Calculated properties

| crystal | system | method | remark | θ_vdW | largest opening diameter [angstrom] | mean z_top of the molecules above the surface [angstrom] |
|---|---|---|---|---|---|---|
| amorphous SiO2 with 4.1 OH per nm² | inhibitor layer of phenylphosphonic acid (bound by PhPO3H2 + OH* → PC6H6O3* + H2O), 1.45 nm² cell, 0.7 molecules per nm² | r2SCAN+rVV10 | one patch of a glass that a learned potential made; the slab has a lower form | 0.25 | 9.1 | 4.9 |
| amorphous HfO2 with 6.7 OH per nm² | inhibitor layer of pyrrole (bound by pyrrole + OH* → C4H4N* + H2O), 1.19 nm² cell, 0.8 molecules per nm² | r2SCAN+rVV10 | one patch of a glass that a learned potential made | 0.17 | 9.2 | 2.8 |
| bare W(110) slab | inhibitor layer of bis(dimethylamino)dimethylsilane (bound by SiMe2(NMe2)2 → SiC4H12N* + C2H6N*), 1.48 nm² supercell, coverage of 0.7 molecules/nm² | r2SCAN+rVV10 | - | 0.43 | 6.1 | 4.6 |
| bare Ru(0001) slab | inhibitor layer of (dimethylamino)dimethyl(3,3,3-trifluoropropyl)silane (bound by SiMe2(C2H4CF3)(NMe2) → SiC7H15NF3* + ½ H2), 1.57 nm² supercell, coverage of 0.6 molecules/nm² | r2SCAN+rVV10 | - | 0.36 | 7.5 | 5.4 |
| amorphous Al2O3 surface with an OH density of 7.2 nm⁻² | inhibitor layer of acetylacetone (enol) (bound by Hacac + OH* → C5H7O2* + H2O), 1.11 nm² supercell, coverage of 0.9 molecules/nm² | r2SCAN+rVV10 | one patch of a glass that a learned potential made; the slab has a lower form | 0.31 | 6.8 | 3.4 |
| bare Cu(111) slab | inhibitor layer of phenol (bound by phenol → C6H5O* + ½ H2), 1.48 nm² supercell, coverage of 0.7 molecules/nm² | r2SCAN+rVV10 | - | 0.25 | 8.2 | 2.6 |
| bare Mo(110) slab | inhibitor layer of pivalic acid (bound by tBuCOOH → C5H9O* + O* + ½ H2), 1.54 nm² supercell, coverage of 0.7 molecules/nm² | r2SCAN+rVV10 | the first product reacted further | 0.25 | 8.7 | 4.8 |
| amorphous Si3N4 with surface densities of 4.3 NH2 and 4.3 NH per nm² | inhibitor layer of 1,2-ethanedithiol (bound by ethanedithiol + NH2* → C2H5S2* + NH3), 1.16 nm² supercell, coverage of 0.9 molecules/nm² | r2SCAN+rVV10 | one patch of a glass that a learned potential made; the slab has a lower form; this layer may not form | 0.25 | 8.7 | 2.2 |